Al₃Ga₂NiY₃ (P6̄2m, No. 189) was studied in DFT (r2SCAN), where its electron occupation of the 4p subshell per gallium atom equals 2.4, its Ga 4p-band center vs. E_F (occupied states) equals -2.26 eV, its electron occupation of the 3p subshell per aluminum atom equals 2.3 and its Al 3p-band center vs. E_F (occupied states) equals -3.06 eV.
Within DFT (r2SCAN), PdCoLaSi₂ (I4̄m2, No. 119) is found to have an electron occupation of the 5d subshell per lanthanum atom of 2.3, a La 5d-band center vs. E_F (occupied states) of -2.65 eV, an electron occupation of the 4f subshell per lanthanum atom of 0.2, a La 4f-band center vs. E_F (occupied states) of -2.11 eV, an electron occupation of the 3d subshell per cobalt atom of 7.8 and a Co 3d-band center vs. E_F (occupied states) of -2.24 eV.
Within DFT (r2SCAN), InPt₄Gd (F4̄3m, No. 216) is found to have an electron occupation of the 5s subshell per indium atom of 1.3, an In 5s-band center vs. E_F (occupied states) of -5.56 eV, an electron occupation of the 5p subshell per indium atom of 1.9 and an In 5p-band center vs. E_F (occupied states) of -4.20 eV.
Within DFT (r2SCAN), Ac₂LuSbO₇ (Imma, No. 74) is found to have an electron occupation of the 2p subshell per oxygen atom of 4.9 and an O 2p-band center vs. VBM (occupied states) of -2.20 eV.
AuYBaSe₃ (Cmcm, No. 63) was studied in r2SCAN+rVV10, where its electron occupation of the 5p subshell per barium atom equals 6.0, its Ba 5p-band center vs. VBM (occupied states) equals -13.11 eV, its electron occupation of the 4d subshell per yttrium atom equals 1.9, its electron occupation of the 5d subshell per gold atom equals 9.6, its Au 5d-band center vs. VBM (occupied states) equals -3.92 eV and its electron occupation of the 4p subshell per selenium atom equals 4.9.
Within r2SCAN+rVV10, Am₄OBr₆ (P6₃mc, No. 186) is found to have an electron occupation of the 6d subshell per americium atom of 1.1, an Am 6d-band center vs. VBM (occupied states) of -5.46 eV, an electron occupation of the 5f subshell per americium atom of 6.9, an Am 5f-band center vs. VBM (occupied states) of -0.46 eV, an electron occupation of the 2p subshell per oxygen atom of 4.7 and an O 2p-band center vs. VBM (occupied states) of -4.93 eV.
Within r2SCAN+rVV10, SnNa₂GeBr₆ (R3, No. 146) is found to have an electron occupation of the 5s subshell per tin atom of 1.9, a Sn 5s-band center vs. VBM (occupied states) of -5.11 eV, an electron occupation of the 5p subshell per tin atom of 1.5, an electron occupation of the 4s subshell per germanium atom of 1.9, a Ge 4s-band center vs. VBM (occupied states) of -6.42 eV and an electron occupation of the 4p subshell per germanium atom of 1.7.
Within DFT (r2SCAN), CrON (C2/m, No. 12) is found to have an electron occupation of the 3d subshell per chromium atom of 4.1, a Cr 3d-band center vs. VBM (occupied states) of -3.36 eV, an electron occupation of the 2p subshell per oxygen atom of 4.9, an O 2p-band center vs. VBM (occupied states) of -5.13 eV, an electron occupation of the 2p subshell per nitrogen atom of 3.5 and a N 2p-band center vs. VBM (occupied states) of -5.32 eV.
VCdCsO₄ (P2₁, No. 4) was studied in DFT (r2SCAN), where its electron occupation of the 5p subshell per cesium atom equals 6.0, its Cs 5p-band center vs. VBM (occupied states) equals -6.22 eV, its electron occupation of the 4d subshell per cadmium atom equals 9.9, its Cd 4d-band center vs. VBM (occupied states) equals -6.35 eV, its electron occupation of the 3d subshell per vanadium atom equals 3.0 and its V 3d-band center vs. VBM (occupied states) equals -2.78 eV.
C₄H₁₆B₅NO₁₁ (P1, No. 1) was studied in r2SCAN+rVV10, where its electron occupation of the 2p subshell per oxygen atom equals 4.9, its O 2p-band center vs. VBM (occupied states) equals -3.31 eV, its electron occupation of the 2p subshell per nitrogen atom equals 4.0 and its N 2p-band center vs. VBM (occupied states) equals -6.46 eV.
Within DFT (r2SCAN), NiAcSi₃ (I4mm, No. 107) is found to have an electron occupation of the 3p subshell per silicon atom of 2.7 and a Si 3p-band center vs. E_F (occupied states) of -3.92 eV.
Within DFT (r2SCAN), Au₆PdV (P4/mmm, No. 123) is found to have an electron occupation of the 3d subshell per vanadium atom of 3.8, a V 3d-band center vs. E_F (occupied states) of -1.27 eV, an electron occupation of the 4d subshell per palladium atom of 9.5, a Pd 4d-band center vs. E_F (occupied states) of -2.02 eV, an electron occupation of the 5d subshell per gold atom of 9.7 and an Au 5d-band center vs. E_F (occupied states) of -4.44 eV.